Calculated properties

compound & symmetry & theory & result \\
\hline
GaSF & #58 & r2SCAN+rVV10 & in-plane electron mass 0.32 m_0; density of states effective mass for electrons 0.36 m_0; conduction band effective density of states Nc at 300 K 5.5e+18 cm⁻³; energy offset of the second conduction band from the first 0.48 eV; effective mass (holes) 1.4 m_0; in-plane hole effective mass m*h,∥ 5.5 m_0 \\
Nd3SbO7 & #63 & r2SCAN meta-GGA & mean Bader charge on neodymium atoms 2.22 e; mean Bader charge on antimony atoms 3.05 e; mean Bader charge on oxygen atoms -1.39 e \\
ScIr4Al3 & #123 & r2SCAN meta-GGA & DOS at EF 0.18 per eV per atom \\
Sc4Ni3Si & Pmm2 & r2SCAN meta-GGA & Vzz(Si) 3.33 ×10²¹ V/m²; Si-site field-gradient asymmetry parameter 0.14 \\
Ba2Ti11O24 & #1 & r2SCAN meta-GGA & number of electrons in occupied 5p states per Ba atom 5.9; mean energy of the filled barium 5p states measured from the valence band edge -10.64 eV; number of electrons in occupied 3d states per Ti atom 1.9; mean energy of the filled titanium 3d states measured from the valence band edge -3.05 eV; number of electrons in occupied 2p states per O atom 4.9; mean energy of the filled oxygen 2p states measured from the valence band edge -2.20 eV \\
Sr2Pd4Ga3Sb & #115 & r2SCAN meta-GGA & bulk modulus B 86 GPa \\
Zr4Pt2O & #139 & r2SCAN meta-GGA & lightness in the CIE L*a*b* color space 76; a* value 0.00; b* 0.00; CIELAB chroma 0.00 \\
Fr2CrAs2 & #72 & r2SCAN+rVV10 & DOS at EF 0.67 per eV per atom \\
NaVTe2 & #12 & r2SCAN+rVV10 & ωp 1.52 eV; Fermi-surface rms average of vF 2.95 ×10⁵ m/s; ρλ 78.1 ×10⁻¹⁶ Ω m²; minimum plasma frequency 0.57 eV; ωp,max 2.10 eV; ρλ product along the best axis 52.0 ×10⁻¹⁶ Ω m² \\
ScVC2 & #194 & r2SCAN meta-GGA & absorptive part of the interband relative permittivity at 3 eV 9.1; absorptive part of the interband relative permittivity at 5 eV 8.1 \\
BiIn3Se6 & #11 & r2SCAN+rVV10 & atomic volume 26.7 Å³/atom \\
C7H5Cl2FN2O3 & #2 & r2SCAN+rVV10 & ΔHf -0.50 eV per atom \\
RuOF2 & #29 & r2SCAN+rVV10 & ΔHf -1.63 eV per atom \\
Zr6CrTe2 & #189 & r2SCAN meta-GGA & number of electrons in occupied 4d states per Zr atom 3.2; Zr 4d-band center vs. EF (occupied states) -1.77 eV; number of electrons in occupied 3d states per Cr atom 5.0; Cr 3d-band center vs. EF (occupied states) -2.00 eV; number of electrons in occupied 5s states per Te atom 1.6; Te 5s-band center vs. EF (occupied states) -13.16 eV \\
Ba2Pd3Bi5 & Ibam & r2SCAN+rVV10 & ΔHf -0.62 eV per atom \\
Rb3MnH8 & #186 & r2SCAN meta-GGA & in-plane (ab) electron effective mass 14 m_0; effective mass of electrons along the crystallographic c axis 21 m_0 \\
NbCoPt2 & #123 & r2SCAN meta-GGA & nearest-neighbour bond length d(Nb–Co) 2.73 Å; nearest-neighbour Pt–Pt distance 2.73 Å \\
LaRhSb & #109 & r2SCAN+rVV10 & ΔHf -1.09 eV per atom \\
Cs2KNp3S8 & #160 & HSE06 hybrid DFT & calculated smallest direct gap 1.35 eV \\
ReSbO6 & #11 & r2SCAN meta-GGA & density of states effective mass for electrons 1.9 m_0; conduction band effective density of states Nc at 300 K 6.8e+19 cm⁻³; energy offset of the second conduction band from the first 0.15 eV; effective mass (holes) 4.9 m_0; density-of-states mass md* for holes 8.2 m_0; valence-band effective DOS at 300 K 5.9e+20 cm⁻³ \\
Ag(BF4)3 & R3c & r2SCAN meta-GGA & density ρ 2.88 g/cc \\
TlYSeS & #186 & r2SCAN+rVV10 & atomic volume 27.1 Å³/atom \\
Y5CuGa4 & #123 & r2SCAN meta-GGA & absorptive part of the interband relative permittivity at 3 eV 14; absorptive part of the interband relative permittivity at 5 eV 5.7 \\
low-temperature clinopyroxene LiVSi2O6 & - & r2SCAN+U & elastic shear modulus 75.5 GPa; Young's modulus E 182 GPa; Poisson's ratio (μ) 0.21; density ρ 3.38 g/cc; hydrostatic bulk modulus 99.6 GPa; Ranganathan–Ostoja-Starzewski anisotropy index 0.45 \\